Simulation summary

Zr3Pd2In [P4/mmm] by r2SCAN → mean Zr Bader volume 16.0 Å3, mean Pd Bader volume 22.2 Å3, mean In Bader volume 26.1 Å3